First-principles data

* amorphous indium-zinc oxide (2:1 In:Zn), O atom (bonded to 2 In and 2 Zn; 2.60 Å from the defect) at an O vacancy with one H 2.7 Å away (charge -1; as H on metal; the missing O was bonded to 3 In and 1 Zn; the metals nearest to the vacant site are In at 1.5 Å, In at 2.1 Å, Zn at 2.2 Å, In at 2.4 Å and In at 3.7 Å): HSE06 on r²SCAN geometries (remark: such values missed their lab check; a learned potential made the glass; it may ionize in a larger cell; metals trap two of the electrons, and in HSE06 such forms are almost never as stable as charge +1) ¹⁷O NMR quadrupolar coupling parameter C_Q 1.89 MHz
* SiH3CH3* → SiH2CH3* + H*, Ni/Si-terminated NiSi(111), 1.9 Me-amd nm⁻² precoverage, 1.54 nm² cell, Me-amd: N,N'-dimethylacetamidinate: harmonic transition-state theory on RPBE//rev-vdW-DF2 (remark: the search may have missed a lower arrangement of the layer) log10 γ (reaction probability per gas-phase collision with the surface, no blocking by the layer, 300 °C) -7.7
* diamond-cubic germanium in #227, interstitial F complexed with interstitial F, at the measured lattice, charge 0, C2h symmetry, local vibrational mode: the highest of 4, shared by the defect's F and F: r2SCAN (remark: the cell may be too small) fraction of the mode's kinetic energy on one of the two F atoms of the defect 0.49, fraction of the mode's kinetic energy on the other of the two defect F atoms 0.49, angular deviation from ⟨111⟩ of the motion of the other atom of the defect's fluorine pair 20 degrees
* baddeleyite-type hafnium oxide, interstitial F complexed with a substitutional Sr impurity at the Hf site, in the q = -3 charge state: r2SCAN (remark: such values missed their lab check) O 1s XPS binding energy shift from the pristine host (initial-state approximation, one atom 4.0 Å away from the defect center) -0.74 eV
* LiTaO3 in R3c, LiNbO3-type structure, in biaxial tension in (0001), equal strains in the plane, free along its normal: r2SCAN (remark: the structure may change to another form before the highest stress; past the first instability in r2SCAN) stored elastic energy when biaxially strained by 10.5% 125.5 meV per atom, stored elastic energy when biaxially strained by 11% 134.0 meV per atom, stored elastic energy when biaxially strained by 11.5% 143.4 meV per atom, stored elastic energy when biaxially strained by 12% 152.7 meV per atom, stored elastic energy when biaxially strained by 12.2% 157.5 meV per atom, stored elastic energy when biaxially strained by 12.5% 162.5 meV per atom
* elementary step SiH2Cl2(ads) → SiH2Cl(ads) + Cl(ads) on CsCl-structured RuSi(110) terminated by both Ru and Si, at PF3 precoverage of 3.1 nm⁻², slab area 0.97 × 10⁻¹⁴ cm² per cell: rev-vdW-DF2 (remark: this method missed its lab check on clean surfaces' barriers; it may split as it lands; the barrier may be too high, as the path starts above the reactants' lowest state) activation barrier relative to the adsorbed reactant 0.75 eV
* ZnTe in F-43m, Sb on Zn's site, net spin 0 μB at charge +1 and 1 μB at charge 0: HSE06 + one-dimensional multiphonon theory (remark: one vibration describes it poorly; from an extrapolated curve; such values missed their lab check badly, and real capture can be far faster) direct multiphonon electron capture cross-section at room temperature, charge state +1 3e-13 cm², direct multiphonon electron capture cross-section at 150 K, charge state +1 6.6e-13 cm², direct multiphonon electron capture cross-section at 450 K, charge state +1 1.8e-13 cm², electron capture coefficient C_n at room temperature by direct multiphonon capture, initial charge state +1 1e-05 cm³/s, E_σ for electron capture near 300 K, initial charge state q = +1 -0.03 eV
* initially bare α-Al2O3(0001), then modified (added HCl: 0.7 per nm²), recoil ejection of Cl from the surface, one trajectory with 6.718 eV imparted along the outward normal to the topmost atom, Cl, held to the surface by 1 Cl-Al bond, 1.37 nm² surface cell at 0 K: r²SCAN molecular dynamics atomic-sphere magnetic moment of the Cl at t = 8.79 fs 0.00 Bohr magnetons, atomic-sphere magnetic moment of the Cl at t = 19.29 fs 0.00 Bohr magnetons, atomic-sphere magnetic moment of the Cl at t = 29.79 fs 0.00 Bohr magnetons, atomic-sphere magnetic moment of the Cl at t = 41.79 fs 0.00 Bohr magnetons, atomic-sphere magnetic moment of the Cl at t = 55.29 fs 0.00 Bohr magnetons
* aqueous-phase ligand exchange [Co(NO3)(H2O)5]²⁺ + NO3⁻ → [Co(NO3)2(H2O)4]⁺ + H2O, ligand, in any protonation state: nitrate: ωB97M-V/SMD//B3LYP-D4 with 12 explicit outer waters (remark: this method missed its lab check; the method's mean absolute error on like measurements is 2.5 log units) log₁₀ K_bind (25 °C) -1.0, standard reaction Gibbs energy at 25 °C 5.5 kJ/mol
* wurtzite aluminum nitride, Al vacancy complexed with a substitutional Zn impurity at the Al site, charge 0, spin 1, about Cs symmetry, nucleus: N with 3 Al at 1.88 to 1.90 Å, 3.55 Å from the atom with the most spin, mean of 2 alike: HSE06 (remark: the ground state is unsure; may be spin-contaminated) isotropic hyperfine parameter A_iso of ¹⁴N 12.9 MHz, axial part b of the ¹⁴N hyperfine interaction (A∥ = a_iso + 2b) 18.9 MHz, C_Q(¹⁴N) 5.81 MHz, electric field gradient asymmetry parameter 0.03, local spin population from Voronoi analysis 0.848 electrons, site-projected net spin of s character (PAW sphere) 0.020 electrons
* ligand dissociation AlH(N(CH3)2)* → AlH* + N(CH3)2* on the Al/Ru-terminated (110) facet of RuAl: optB88-vdW//rev-vdW-DF2 (remark: the same calculation in rev-vdW-DF2 missed its lab check) activation barrier relative to the adsorbed reactant 1.04 eV
* titanium disilicide in #70, interstitial P, P_Si plus the kicked-out Si atom, p_PH3 = p_H2 = 1 bar, competing compounds not considered: RPBE on rescaled r²SCAN geometries (remark: not checked against measurements; the lowest interstitial has a host atom off its site, which may take a high barrier to reach; in the undisturbed crystal it would dissolve less, bind to vacancies more strongly and perhaps move faster) base-10 logarithm of the solid solubility of phosphorus at 100 °C in atoms per matrix atom -27.8, base-10 logarithm of the solid solubility of phosphorus at 400 °C in atoms per matrix atom -14.7, base-10 logarithm of the solid solubility of phosphorus at 800 °C in atoms per matrix atom -8.5
* Mg_Al defect near the interface between amorphous Al2O3 and the amorphous InGaZnO4 beneath it, distance to interface 2 = 0.5 Å, in a-Al2O3, O coordination number 4: HSE06 (remark: one site in one model; shallow levels aren't counted) stable defect charge at E_F − E_V = 0, with E_V that of a-InGaZnO4 1 e, stable defect charge for the Fermi level at the bottom of the conduction band of amorphous InGaZnO4 -1 e
* bond-breaking step N2O* → N2* + oxygen adatom on molybdenum (110) with a preadsorbed C6H6 density of 1.7 nm⁻², slab area 1.75 × 10⁻¹⁴ cm² per cell: optB88-vdW//rev-vdW-DF2 (remark: not checked against measurements; an adsorbed state may be short-lived; it may split as it lands) reaction energy for separately adsorbed reactants and products -3.19 eV
* rutile titanium dioxide, O vacancy, total magnetization (μB): 0 for q = +2, 1 for q = +1: DD-r²SCAN (remark: depends on the cell's size; from an extrapolated curve; such values missed their lab check) E_rel (q = +1, from the q = +2 geometry) 0.75 eV, Huang–Rhys factor S for relaxation in charge state +1 from the geometry of charge state +2 16
* amorphous Al2O3 on the (001) surface of bixbyite In2O3, O atom (bonded to 3 Al at 1.73 to 1.90 Å; 2.2 Å from the defect's centre; 2.4 Å into the amorphous Al2O3 from the interface) at an O vacancy (charge 0; 1.9 Å into the amorphous Al2O3 from the interface) in a stack: PBEsol ΔSCF on HSE06 geometries (remark: atoms' shifts narrowly missed their lab check; one small model of the interface) E_B(O 1s, with defect) − E_B(O 1s, same atom without defect) -0.12 eV, ΔE_B^initial(O 1s) vs. the same atom without the defect 0.24 eV, final-state contribution to the O 1s core-level shift relative to the same atom without the defect -0.36 eV
* Si2H6 on bare beta-Si3N4(0001), 0.67 intact molecules per nm²: rev-vdW-DF2//r²SCAN+rVV10 (remark: not checked against measurements; the surface is metastable, as it has a lower form; at best metastable, as a reacted form is lower in r2SCAN+rVV10) adsorption energy E_ads (negative = exothermic) -1.07 eV
* alpha-quartz silica in #154, substitutional Zr impurity at the Si site complexed with a substitutional Al impurity at the Si site, minimum-energy configuration at every charge state: DD-r²SCAN (remark: the pair may not be bound; not checked against measurements) relaxation volume in charge state -1 with the Fermi level at the valence band maximum 30.9 Å^3, relaxation volume (charge state -1, electron reservoir at the CBM) 10.2 Å^3, linear strain dependence of the formation energy under in-plane biaxial tension on (001), defect charge -1, Fermi level pinned at the valence band edge -137 meV/%, minimum ∂E_form/∂ε over orientations, uniaxial tension along [100] with lateral relaxation, charge state -1, Fermi level at E_v -92 meV/%, max ∂E_form/∂ε for [100] uniaxial stress, tension positive, maximum taken over orientations, charge state q = -1, ε_F = VBM -8 meV/%
* •Si≡C3 defect near the Al2O3/4H-SiC(0001) interface, 0.8 Å into the 4H-SiC from interface 1, the Si face, (0001), of 4H-SiC against Al2O3, total charge 0, reaction: Si-H → H in one of that atom's back bonds: r²SCAN + harmonic transition-state theory (remark: one path at one site in one model; only H's modes are counted; no tunnelling; the same calculation in HSE06 missed its lab check) ratio of forward rate constants for H and D, k_f(H)/k_f(D), at 125 °C 1.8, ratio of forward rate constants for H and D, k_f(H)/k_f(D), at 400 °C 1.6, reverse H/D kinetic isotope effect at 125 °C 2.2, reverse H/D kinetic isotope effect at 400 °C 1.7
* amorphous indium-gallium oxide (1:2 In:Ga), Ga atom (neighbours O at 1.84, 1.99, 2.12 and 2.15 Å; H at 1.58 Å; nearest metal Ga at 2.94 Å; 1.58 Å from the defect) at an O vacancy holding one H (charge +1; as H on metal; the missing O was bonded to 3 Ga; nearest metals Ga at 1.9 Å, Ga at 2.3 Å, Ga at 2.7 Å, Ga at 2.9 Å and Ga at 2.9 Å): r2SCAN (remark: not checked against measurements; a learned potential made the glass; without the cell's charged background, about 0.2 eV higher per unit of positive charge; with the core hole its sign may differ) initial-state Ga 1s core-level shift (CLS) from the mean Ga binding energy in the defect-free film 0.07 eV, Ga 1s BE shift (initial state only, same atom, defective minus pristine) -0.04 eV
* SiHI2 adsorbed on Ni-terminated δ-Ni2Si(100) (axes b < a < c) precovered with 2.9 PF3 per nm², 1.05 nm² cell: r²SCAN+rVV10//rev-vdW-DF2 (remark: the same calculation in rev-vdW-DF2 missed its lab check on clean surfaces; the layer rearranges into a higher form than its reference, and a lower one may exist) formation energy relative to HI(g), SiH4(g) and H2(g) -3.74 eV
* tetragonal strontium titanate, substitutional Ru impurity at the Ti site, total magnetization (μB): 2 for q = 0, 1 for q = -1: DD-r²SCAN (remark: depends on the cell's size; may include a distortion of the host itself; such values missed their lab check) vertical optical emission energy, conduction band to defect, charge 0 before capture 0.35 eV, Franck-Condon photoionization energy for electron release from charge -1 1.99 eV, vertical emission energy for recombination of a valence band hole with the defect in charge state -1 1.76 eV, vertical photoionisation energy for hole release from charge state 0 3.41 eV
* Ru(0001) slab with an ordered (2×2) overlayer of O adatoms in threefold hcp positions (¼ monolayer), Ge atom (bonded to 4 Cl) of intact adsorbed GeCl4, coverage = 0.99/nm2: RPBE ΔSCF on r²SCAN+rVV10 geometries (remark: not checked against measurements; a 3p hole stands in for the 3d one; at best metastable, as a reacted form is lower) E_B(Ge 3d5/2) + Φ(adsorbate-free surface) − E_B(Ge 3d5/2 of Ge bonded to 4 Cl in gas-phase GeCl4) -2.92 eV
* a-InGaZnO (In:Ga:Zn = 2:1:3), O atom (bonded to 1 In, 1 Ga and 2 Zn; 3.03 Å from the defect) at an O vacancy with one H 3.7 Å away (charge +1; as H on metal; the missing O was bonded to 3 In and 2 Zn; the metals nearest to the vacant site are Zn at 2.2 Å, In at 2.2 Å, In at 2.3 Å, In at 2.5 Å and Zn at 2.5 Å): r2SCAN (remark: such values missed their lab check; a learned potential made the glass) ¹⁷O NMR quadrupolar coupling parameter C_Q 4.75 MHz, quadrupolar asymmetry parameter η_Q 0.30